Computed values

HSE06-D3(BJ)//r2SCAN+rVV10 with a ωB97M-V cluster correction run on Ge(100)-(2×1), with one H on each dimer atom, etch step (*Ge)2(*GeH)GeH + NF2(g) → (*Ge)2(*GeH)Ge• + NHF2(g) (NF2• taking H), 1.28 nm² cell (remark: not checked against measurements) finished: E_ads of the reactant (negative if bound) = -0.12 eV, ΣE(isolated products) − ΣE(isolated reactants) = -0.23 eV, reaction energy before product desorption (relative to isolated reactants) = -0.43 eV, desorption energy of the gas-phase product = 0.20 eV
r2SCAN+rVV10 run on glassy Si2N2O, reaction Si-N + CH3OH → Si-OCH3 + H-N of one molecule with one Si-N bond, at one 1.74 Å bond picked for a low product, with the attacked Si bonded to 1 O and 3 N, and the leaving N to 3 Si at angles of 115° and 121° to the bond, at the transition state (remark: a learned potential made the glass; the attacked bond doesn't fully break) finished: imaginary wavenumber ν̃‡ with the spectator glass atoms fixed = 1470 cm^-1, r(Si_attacked–N_leaving) = 1.97 Å, r(Si_attacked–O_molecule) = 1.73 Å, distance of the transferred hydrogen atom from the molecule's oxygen atom = 1.23 Å, N(leaving)–H(transferred) distance = 1.39 Å
r2SCAN on HSE06 geometries run on HZO (HfZrO4) (space group Pc, #7), Sr_Hf–Ta_Hf, polar orthorhombic phase, Hf and Zr in alternate (001) planes, charge 0, spin 1/2, about C1 symmetry, nucleus: Hf with 7 O at 2.03 to 2.26 Å, 2.08 Å from the atom with the most spin (remark: this charge is never the stable one) finished: integrated spin magnetization in the atom's Voronoi volume = -0.013 electrons
HSE06 on r2SCAN+rVV10 geometries run on Nd-doped, O-deficient tetragonal ZrO2 (P42/nmc) with Nd on 6.25% of cation sites and compensating vacancies on 1.56% of O sites, coherent with the (111) plane of the polar phase at -2% biaxial strain, in its own most stable orientation, one SQS supercell (Zr30Nd2O63) (remark: the same calculation in r2SCAN+rVV10 missed its lab check) finished: relative energy with respect to the ferroelectric Pca2_1 film = -8.9 meV per formula unit
PBEsol ΔSCF on HSE06 geometries run on layer of (100)-oriented o-Hf0.5Zr0.5O2 with an amorphous Al2O3 underlayer, added O atom (bonded to 3 Al at 1.76 to 1.86 Å; 3.4 Å into the amorphous Al2O3 from the interface) at interstitial O (charge -2; 3.4 Å into the amorphous Al2O3 from the interface) in a stack (remark: atoms' shifts narrowly missed their lab check; one small model of the interface; the alloy is an ordered stand-in; includes a wider rearrangement of the stack; a lower structure may be missing; includes this model's interface dipole) finished: ΔEB(O 1s) relative to the mean defect-free o-Hf0.5Zr0.5O2 line = -0.33 eV, initial-state ΔEB of O 1s relative to the mean line in orthorhombic Hf0.5Zr0.5O2 without the defect = -1.30 eV, O 1s final-state shift relative to the mean line of the defect-free orthorhombic Hf0.5Zr0.5O2 interior = 0.97 eV
DFT (r2SCAN) run on amorphous GaZnO_x (Ga/Zn = 1/1), Ga atom (bonded to 4 O; 3.99 Å from the defect) at an O vacancy holding one H (charge +1; as H on metal; the missing O was bonded to 3 Ga; nearest metals Ga at 1.9 Å, Ga at 2.4 Å, Ga at 2.8 Å, Zn at 2.9 Å and Zn at 3.4 Å) (remark: such values missed their lab check; a learned potential made the glass) finished: ⁷¹Ga C_Q = 15.0 MHz, EFG tensor asymmetry = 0.82
DLPNO-CCSD(T)/CBS//B3LYP-D4 plus ωB97M-V/SMD solvation run on the aqueous cleavage of the Si-F bond of Si(OH)3-F by water, 2 further explicit waters, in pure water, an alternative to the lowest path found, associative path (remark: this method missed its lab check) finished: Gibbs energy of activation at 25 °C taken as the largest increase from the reactants or any preceding minimum = 95.3 kJ mol⁻¹
DFT (r2SCAN) run on MgZnO2 (Pmc21) with Al on 12.5% of the Zn sites (2.6×10²¹ cm⁻³), ordered alloy, periodic array of neutral dopants, at the undoped r2SCAN lattice, no spin-orbit coupling (remark: not checked against measurements) finished: Fermi energy referenced to the CBM (RBA, dopant-free host, same electron density) = 1.563 eV, electronic density of states at EF from the undoped band structure, rigidly filled with the same number of conduction electrons = 3.4e+21 per eV per cm³
ωB97M-V/SMD//B3LYP-D4 with no outer waters and a literature proton hydration energy run on [TiOCl2(H2O)3]/[TiCl2(OH)2(H2O)2]⁻ half-cell couple (aq) (remark: this method missed its lab check; the method's mean absolute error on like measurements is 0.49 V; a structure keeps a stray imaginary mode) finished: standard redox potential (vs. SHE) = -0.13 V
hybrid DFT (HSE06) run on V_O with NH added, near the amorphous La2O3/amorphous SiO2 interface, at a depth of 1.8 Å in amorphous La2O3 from interface 1 (remark: one site in one model; this method missed its lab check) finished: isotropic hyperfine coupling constant A_iso of the 139La nucleus with the most spin density, charge state -1 = 142.9 MHz
rev-vdW-DF2 run on SiH3Cl on Cl-precovered (5.7 nm⁻²) Ni-terminated δ-Ni2Si(100), b<a<c, slab cell with a surface area of 1.05 nm² (remark: this method missed its lab check on clean surfaces; the layer rearranges into a higher form than its reference, and a lower one may exist) finished: adsorption energy (negative values indicate binding) = -1.42 eV
rev-vdW-DF2 run on transition state for diffusion of O into the Mo/Si-terminated tetragonal MoSi2(110) surface, O coverage 1.9 atoms/nm², between the most stable subsurface sites at depths of up to 2.15 Å and 2.15–4.3 Å finished: O vibrational frequency (lower of two transverse modes, frozen lattice) = 318 cm^-1, vibrational wavenumber of O in the frozen host (upper of two modes normal to the path) = 597 cm^-1